compound	system	functional	remark	Cu 2p3/2 binding energy (referenced to the Fermi level, calibrated to one measured line) [eV]	Cu 2p3/2 binding energy shift relative to the substrate peak [eV]
uncovered (111) face of copper	surface Cu atom (bonded to H and 9 Cu; level with the adsorbate-free surface's top heavy atom; one of 3 alike) beside reacted SbH3 (split into H2Sb (on Cu) and H (on Cu)), areal coverage of 1.14 per square nanometer	PBEsol ΔSCF on r2SCAN+rVV10 geometries	its lab check passed, but had no case like this; other products may be lower	932.71	-0.10